Calculations on Ga-site W with added H close to the a-Al2O3/a-InGa3Zn2O8 interface (0.6 Å from interface 1 on the amorphous InGa3Zn2O8 side) with HISS (remark: one site in one model; one charge is only metastable; the passivant doesn't stay bonded at the defect; includes a wider rearrangement of the stack; an unsure charge correction; the same calculation in HSE06 missed its lab check) yield a (+4/+3) charge transition level above the VBM of amorphous InGa3Zn2O8 of 6.01 eV.
With TASK, we obtain for V_O–2H complex near the interface of a-HfO2 on a-InGa3Zn2O8 (1.0 Å from interface 1 on the amorphous HfO2 side) (remark: one site in one model; one charge is only metastable; the passivant doesn't stay bonded at the defect; includes a wider rearrangement of the stack; the same calculation in HSE06 missed its lab check) a (+4/+3) charge transition level above the VBM of amorphous InGa3Zn2O8 of 4.11 eV.